DFT results

We ran HSE06 on the (0 0 1) surface of SnNbHf (space group I4/mmm) (22.7 Å thick film) and found that its calculated band gap is 0.00 eV. When the (0 0 1) surface of Pt8Nb (space group I4/mmm) (3.9 Å thick film) is calculated with HSE06, the calculated band gap is 0.00 eV. We ran optB86b-vdW on Ca3Cu4Si2 (space group C2/m) and found that its calculated band gap is 0.00 eV. We ran r2SCAN0 on K2BiSbS2Se2 (space group Cm) and found that its calculated band gap is 2.34 eV.